Calculated properties

[r²SCAN ΔSCF on r²SCAN+rVV10 geometries] β-Si3N4(0001) with 6.0 NH2 and 6.0 NH per nm², surface N atom (bonded to H and Si, and to V of the adsorbate; donating an H bond to N; level with the adsorbate-free surface's top heavy atom) beside the adsorbed product of the step N-H* + VOCl3 → N-VOCl2* + HCl, coverage 0.67 per nm² (remark: its lab check passed, but had no case like this; the product may have lower forms): N 1s XPS shift due to initial-state effects, measured from the substrate's own peak = 1.52 eV
[RPBE on r²SCAN geometries] Ru2Al3 [I4/mmm], Ni on Ru's site (remark: not checked against measurements): solution energy of Ni relative to bulk Ni and bulk Ru = 0.31 eV